Calculated properties

Task: estimate the LC-ωPBE-D3(BJ)/SMD//B3LYP-D4 result for H₃PO₄ attack on a SiF₃-OSiF₃ cluster representing SiO₂ with Si–O bond rupture in aqueous medium (3 further explicit waters, etchant at 1 mol/L, associative path) (remark: this method missed its lab check).
Answer: ΔGPC relative to isolated reactants (T = 25 °C) 14.8 kJ mol⁻¹

Q: What does LC-ωPBE-D3(BJ)/SMD//B3LYP-D4 give for the Si–N bond-breaking reaction of Si(NHSiH₃)(NH₂)₂-NHSiH₃ (a cluster representing silicon nitride) with F⁻ and NH₄⁺ in water (3 further explicit waters, etchant at 1 mol/L, its parts already together, associative path) (remark: this method missed its lab check)?
A: The ΔGPC relative to isolated reactants (T = 25 °C) is -36.6 kJ mol⁻¹.

Task: estimate the r²SCAN-D4/SMD//B3LYP-D4 result for Ge-H oxidation of GeH(GeH₃)₂-H (Ge cluster model) by Br₂(aq) (3 further explicit waters, etchant at 1 mol/L, one-step oxidation) (remark: this method missed its lab check).
Answer: ΔGPC relative to isolated reactants (T = 25 °C) -204.6 kJ mol⁻¹

Task: estimate the ωB97M-V/SMD//B3LYP-D4 result for HBr attack on a Ga(OH)₂(H₂O)-SbH₂ cluster representing GaSb with Ga–Sb bond rupture in aqueous medium (3 further explicit waters, etchant at 1 mol/L, its parts already together, a path on which the metal first binds the new group) (remark: this method missed its lab check; includes the metal's uptake of water; the metal may hold too few waters).
Answer: ΔGPC relative to isolated reactants (T = 25 °C) -22.8 kJ mol⁻¹

Q: What does ωB97M-V/C-PCM//B3LYP-D4 give for the aqueous reaction Hf(OSiH₃)₂(OH)-OSiH₃ + HCl (Hf–O cleavage, Hf silicate cluster model) (3 further explicit waters, etchant at 1 mol/L, its parts already together, a path on which the metal first binds the new group) (remark: this method missed its lab check; includes the metal's uptake of water; the metal may hold too few waters; forms with a further bridge, which can be much lower, were left out)?
A: The ΔGPC relative to isolated reactants (T = 25 °C) is -79.2 kJ mol⁻¹.

Q: What does r²SCAN-D4/SMD//B3LYP-D4 give for the aqueous cleavage of the Si-Ge bond of Si(GeH3)(OH)2-GeH3 (a cluster model of SiGe) by water (2 further explicit waters, in pure water, associative path) (remark: this method missed its lab check)?
A: The ΔGPC relative to isolated reactants (T = 25 °C) is -81.0 kJ mol⁻¹.

Task: estimate the r²SCAN-D4/SMD//B3LYP-D4 result for the wet-etch step in which aqueous H₂O₂ breaks the Hf-O bond of the HfO₂ cluster model Hf(OH)₃-OHf(OH)₃ while keeping its own O-O bond (3 further explicit waters, etchant at 1 mol/L, a path on which the metal first binds the new group) (remark: this method missed its lab check; includes the metal's uptake of water; the metal may hold too few waters; forms with a further bridge, which can be much lower, were left out).
Answer: ΔGPC relative to isolated reactants (T = 25 °C) -92.7 kJ mol⁻¹

Q: What does PBE0-D3(BJ)/SMD//B3LYP-D4 give for the aqueous cleavage of the Si-Si bond of Si(SiH3)(OH)2-SiH3 (a cluster model of silicon) by OH⁻ (6 further explicit waters, etchant at 1 mol/L, associative path) (remark: this method missed its lab check)?
A: The ΔGPC relative to isolated reactants (T = 25 °C) is -118.5 kJ mol⁻¹.

Task: estimate the PBE0-D3(BJ)/SMD//B3LYP-D4 result for HF attack on a Zr(OH)₃-OZr(OH)₃ cluster representing ZrO₂ with Zr–O bond rupture in aqueous medium (no further explicit waters, etchant at 1 mol/L, a path on which the metal first binds the new group) (remark: this method missed its lab check; includes the metal's uptake of water; the metal may hold too few waters; forms with a further bridge, which can be much lower, were left out).
Answer: ΔGPC relative to isolated reactants (T = 25 °C) -24.7 kJ mol⁻¹

Task: estimate the PBE0-D3(BJ)/SMD//B3LYP-D4 result for the aqueous-phase reaction of H₃PO₄, aided by H₃O⁺, with the silicon nitride model compound Si(NHSiH₃)₃-NH₂ to break the Si–N bond (3 further explicit waters, etchant at 1 mol/L, its parts already together, associative path) (remark: this method missed its lab check).
Answer: ΔGPC relative to isolated reactants (T = 25 °C) -89.2 kJ mol⁻¹

Task: estimate the ωB97M-V/C-PCM//B3LYP-D4 result for aqueous Zr-O scission with F⁻ as the etching species (Zr(OH)₃-OZr(OH)₃ cluster for ZrO₂) (2 further explicit waters, etchant at 1 mol/L, a path on which the metal first binds the new group) (remark: this method missed its lab check; includes the metal's uptake of water; the metal may hold too few waters; forms with a further bridge, which can be much lower, were left out).
Answer: ΔGPC relative to isolated reactants (T = 25 °C) -85.0 kJ mol⁻¹

Task: estimate the ωB97M-V/C-PCM//B3LYP-D4 result for HF₂⁻-induced splitting of Zr(OH)₃-OZr(OH)₃ (ZrO₂ model cluster) at its Zr–O bond under aqueous conditions (6 further explicit waters, etchant at 1 mol/L, a path on which the metal first binds the new group) (remark: this method missed its lab check; includes the metal's uptake of water; the metal may hold too few waters; forms with a further bridge, which can be much lower, were left out).
Answer: ΔGPC relative to isolated reactants (T = 25 °C) -197.3 kJ mol⁻¹